Calculated properties

MACE-MPA-0 (machine-learned potential) run on Ba5Mg (C2/m) finished: formation energy per atom = 0.0 eV/atom
PET-MAD-S 1.6 (machine-learned potential) run on Na2ZnPH (P21/m) finished: formation energy per atom = -0.4 eV/atom
LDA run on KLi2Sb (Pmmn) finished: formation energy per atom = -0.6 eV/atom
r²SCAN+rVV10 run on cubic WTa (#227) finished: formation energy per atom = -0.1 eV/atom
r²SCAN+SOC run on orthorhombic Rh₃Sr₂Sb₄ (#69) (remark: doubtful: it includes the strain energy of another functional's geometry) finished: formation energy per atom = -0.7 eV/atom
r2SCAN run on cubic Fr₂Se (#225) finished: formation energy per atom = -1.2 eV/atom
PBEsol run on monoclinic Co₆CrMnSc₄ (#12) finished: formation energy per atom = -0.2 eV/atom
PBEsol run on monoclinic Zn₃Cd₄MgS₈ (#8) finished: formation energy per atom = -0.8 eV/atom
HSE06 run on tetragonal Cu₄Ni₄Pt (#139) (remark: doubtful: it includes the strain energy of another functional's geometry) finished: formation energy per atom = 0.1 eV/atom
LDA run on Al3Ga5C6 (Pm) (remark: doubtful: it includes the strain energy of another functional's geometry) finished: formation energy per atom = 0.3 eV/atom
TM run on monoclinic PtSr₂I (#11) (remark: doubtful: it includes the strain energy of another functional's geometry) finished: formation energy per atom = -1.1 eV/atom
PBEsol run on tetragonal ZnAgSr₂ (#123) finished: formation energy per atom = -0.2 eV/atom
SG4 run on rhombohedral Zn₉Ca₂Sr (#166) finished: formation energy per atom = -0.2 eV/atom
LDA run on rhombohedral Zn₂CdMgTe₄ (#160) (remark: doubtful: it includes the strain energy of another functional's geometry) finished: formation energy per atom = -0.4 eV/atom
r²SCAN+D3(BJ) run on monoclinic Bi₅Y₆Te (#12) finished: formation energy per atom = -1.3 eV/atom
vdW-DF-cx run on monoclinic ordered Mg₀.₂Cd₀.₈Se (#8) (remark: doubtful: it includes the strain energy of another functional's geometry) finished: formation energy per atom = -0.7 eV/atom
LDA run on orthorhombic Ni₈Y₂SiGe (#71) (remark: doubtful: it includes the strain energy of another functional's geometry) finished: formation energy per atom = -0.6 eV/atom
MACE-MPA-0 (machine-learned potential) run on Zr3CoGe2 (Pnma) finished: formation energy per atom = -0.7 eV/atom
BLYP run on monoclinic SnCdCu₂SeTe₃ (#8) (remark: doubtful: it includes the strain energy of another functional's geometry) finished: formation energy per atom = -0.3 eV/atom
r2SCAN run on rhombohedral Cu₆Pt (#166) finished: formation energy per atom = 0.0 eV/atom
rSCAN run on monoclinic MgGe₂I₆ (#12), nanosheet, 1 layer (remark: doubtful: it includes the strain energy of another functional's geometry) finished: formation energy per atom = -0.8 eV/atom
HSE06 run on cubic Zn₆Ru (#225) finished: formation energy per atom = -0.2 eV/atom
rev-vdW-DF2 run on rhombohedral BiSbSeTe₂ (#166), nanosheet, 1 layer finished: formation energy per atom = -0.2 eV/atom
r2SCAN run on orthorhombic ordered Mg₀.₄Zn₀.₆S (#44) finished: formation energy per atom = -1.3 eV/atom